DFT results

According to harmonic transition-state theory on r²SCAN+rVV10//rev-vdW-DF2, the reaction HCOOH* → HCO* + OH* on Ru(0001) precovered with 1.9 (Cp) per nm² (supercell area of 1.59 nm²) (remark: the same calculation in rev-vdW-DF2 missed its lab check on clean surfaces' barriers; may be too fast, as any rise to the separated fragments isn't counted; a reactant or product has no intact minimum) has a log10 k_fwd (s⁻¹) at 200 °C of 12.7, a log10 k_fwd (s⁻¹) at 300 °C of 12.6 and a log10 k_fwd (s⁻¹) at 400 °C of 12.6.
At the harmonic transition-state theory on r²SCAN+rVV10//rev-vdW-DF2 level, the reaction MoO(N(CH3)2)* → Mo(N(CH3)2)* + O* on Mo(111) (remark: the same calculation in rev-vdW-DF2 missed its lab check on barriers) shows a log10 k_fwd (s⁻¹) at 200 °C of 2.4, a log10 k_fwd (s⁻¹) at 300 °C of 4.3, a log10 k_fwd (s⁻¹) at 400 °C of 5.6 and a log10 of the backward rate constant in site⁻¹ s⁻¹ at 300 °C and unit coverages of 6.8.